Calculated properties

Crystal, Space group, Case, lab value, Theory, Result
Si4GeSn3, P2, +3% uniaxial strain along [010], -, vdW-DF, density of states within about 0.2 eV of the Fermi level 0.026 states/eV per atom
FeSi-type manganese monosilicide, -, -, "ordered moment 0.4 μB (B20, for Mn, approximate, low-temperature helical phase)", LDA, density of states within about 0.2 eV of the Fermi level 0.898 states/eV per atom; spin polarisation near the Fermi level -18.05 %; largest spin moment on one atom 0.755 μB
hexagonal Ta2MoN3, "P-6, #174", -, -, PBEsol, density of states within about 0.2 eV of the Fermi level 0.422 states/eV per atom
InVCSn, P3m1, at 1.5 GPa, -, PBE, density of states within about 0.2 eV of the Fermi level 0.614 states/eV per atom; spin polarisation near the Fermi level 31.97 %; largest spin moment on one atom 0.302 μB
trigonal CuPd2AuSn2, "P-3m1, #164", -, -, PBE, density of states within about 0.2 eV of the Fermi level 0.290 states/eV per atom
trigonal Pb3C2Ge, "P3m1, #156", -, -, r²SCAN, density of states within about 0.2 eV of the Fermi level 0.227 states/eV per atom
tetragonal PbSrTa2O6, "P4/mmm, #123", +1.5% equibiaxial strain in (110), -, vdW-DF-cx, density of states within about 0.2 eV of the Fermi level 0.369 states/eV per atom
hexagonal MnNiP, "P-62m, #189", -, -, PBEsol, density of states within about 0.2 eV of the Fermi level 0.597 states/eV per atom; spin polarisation near the Fermi level -62.32 %; largest spin moment on one atom 2.168 μB